DFT results

[PBEsol] rock-salt zirconium nitride in Fm3̄m, cubic, P atom occupying a Zr lattice site (PZr) (remark: not checked against measurements): hydrostatic strain-induced shift in formation energy at ΔV/V = -1.5% = -38 meV, hydrostatic strain-induced shift in formation energy at ΔV/V = +1.5% = 24 meV, formation energy relative to the unstrained crystal at -2% biaxial strain in the (001) plane = -136 meV, formation energy relative to the unstrained crystal at +2% biaxial strain in the (001) plane = 6 meV, change in defect formation energy at -1% strain under uniaxial stress along [100] = -21 meV, change in defect formation energy at +1% strain under uniaxial stress along [100] = 7 meV